First-principles data

N on O's site near the interface of amorphous Al2O3 on β-Ga2O3(-201) (3.3 Å from interface 1 on the β-Ga2O3 side) was studied in TASK (remark: one site in one model; one charge is only metastable; includes a wider rearrangement of the stack; an unsure charge correction; the same calculation in HSE06 missed its lab check), where its (+5/+4) charge transition level above the VBM of β-Ga2O3 equals -0.38 eV.
Within HISS, N on O's site with added H near the interface of amorphous SiO2 on β-Ga2O3(-201) (3.1 Å from interface 1 on the β-Ga2O3 side) (remark: one site in one model; the passivant doesn't stay bonded at the defect; the same calculation in HSE06 missed its lab check) is found to have a (+2/0) charge transition level above the VBM of β-Ga2O3 of 1.68 eV.